Within r2SCAN+rVV10, a surface O atom (bonded to H and Si, and to Y of the adsorbate; donating an H bond to O; 0.1 Å below the adsorbate-free surface's top heavy atom) beside the adsorbed product of the step O-Y(C5H5)2* + O3 → O-Y(C5H5)(C5H5O3)* (earlier: YCp3 binds at O-H and loses Cp as CpH) on α-cristobalite SiO2(101) with 4.9 single silanols per nm² (coverage 0.61 per nm²) (remark: the product may have lower forms) is found to have a bond distance R(O–H) of 0.98 Å, a bond distance R(O–Si) of 1.67 Å, an O(surface)-Y(adsorbate) bond distance of 2.45 Å and a r(H···O) as hydrogen-bond donor of 2.14 Å.